First-principles data

Q: What does r²SCAN give for Li4GdOsO6 in C2, No. 5?
A: The occupation n_5d per Gd atom is 1.3, the centroid of the occupied Gd 5d PDOS (E_VBM = 0) is -3.93 eV, the occupation n_4f per Gd atom is 7.1, the centroid of the occupied Gd 4f PDOS (E_VBM = 0) is -2.92 eV, the occupation n_5d per Os atom is 5.3 and the centroid of the occupied Os 5d PDOS (E_VBM = 0) is -4.21 eV.

Task: estimate the r²SCAN result for ScPdPtIn in F-43m, No. 216.
Answer: occupation n_3d per Sc atom 1.7, E_F-referenced center of mass of the occupied Sc 3d partial DOS -2.80 eV, occupation n_4d per Pd atom 9.3, E_F-referenced center of mass of the occupied Pd 4d partial DOS -3.31 eV, occupation n_5d per Pt atom 9.0 and E_F-referenced center of mass of the occupied Pt 5d partial DOS -3.54 eV

Q: What does r2SCAN+U give for CoMnTeO6 in P4_2nm, No. 102?
A: The occupation n_5p per Te atom is 1.2, the centroid of the occupied Te 5p PDOS (E_VBM = 0) is -6.49 eV, the occupation n_2p per O atom is 5.0 and the centroid of the occupied O 2p PDOS (E_VBM = 0) is -3.64 eV.

Task: estimate the r²SCAN result for ScNb2O6 in P21/c.
Answer: occupation n_3d per Sc atom 1.1, E_F-referenced center of mass of the occupied Sc 3d partial DOS -6.14 eV, occupation n_4d per Nb atom 2.6, E_F-referenced center of mass of the occupied Nb 4d partial DOS -6.33 eV, occupation n_2p per O atom 4.9 and E_F-referenced center of mass of the occupied O 2p partial DOS -5.76 eV

Q: What does r²SCAN give for Ca2Pd3Ge2 in Pmma?
A: The occupation n_4d per Pd atom is 9.4, the E_F-referenced center of mass of the occupied Pd 4d partial DOS is -3.35 eV, the occupation n_4s per Ge atom is 1.6, the E_F-referenced center of mass of the occupied Ge 4s partial DOS is -8.71 eV, the occupation n_4p per Ge atom is 3.3 and the E_F-referenced center of mass of the occupied Ge 4p partial DOS is -2.76 eV.

Task: estimate the r2SCAN+rVV10 result for NaCeBr4 in C2/m.
Answer: occupation n_5d per Ce atom 1.6, occupation n_4f per Ce atom 1.2, centroid of the occupied Ce 4f PDOS (E_VBM = 0) -0.30 eV, occupation n_4p per Br atom 5.4 and centroid of the occupied Br 4p PDOS (E_VBM = 0) -3.02 eV

Task: estimate the r²SCAN result for CoPtSn4 in P4/mmm, No. 123.
Answer: occupation n_5p per Sn atom 2.6 and E_F-referenced center of mass of the occupied Sn 5p partial DOS -3.95 eV

Task: estimate the r²SCAN result for LaCu2Al in R-3m, No. 166.
Answer: occupation n_3p per Al atom 2.7 and E_F-referenced center of mass of the occupied Al 3p partial DOS -2.52 eV